According to r2SCAN+rVV10, Cr(110) bonded to Ga2O3(0001) (corundum structure) has a spacing of 1.90 Å.
According to r2SCAN+rVV10, Au(001) bonded to Ta2O5(111) (B-type pentoxide structure) has a spacing of 1.93 Å.
According to r2SCAN+rVV10, Ru(0001) on Ga2O3(100) (β-gallia structure) has a spacing of 2.33 Å.
At the r2SCAN+rVV10 level, Mo(110) bonded to Al2SiO5(101) (andalusite structure) shows a spacing of 1.63 Å.